Calculated properties

We ran SevenNet-0 (machine-learned potential) on KZnInCl6 in P312 and found that its bulk modulus is 16 GPa.

When C2H8AtN in C2/m is calculated with PET-MAD-S 1.6+D3(BJ) (machine-learned potential) (remark: doubtful: it relaxed to a cell whose proportions differ from the given one's by over 8%), the bulk modulus is 9 GPa.

When RhAg3Pd2 in P4/mmm is calculated with MACE-MPA-0 (machine-learned potential), the bulk modulus is 113 GPa.

We ran DFT-r2SCAN on Ni2IrTa in #123 and found that its bulk modulus is 273 GPa.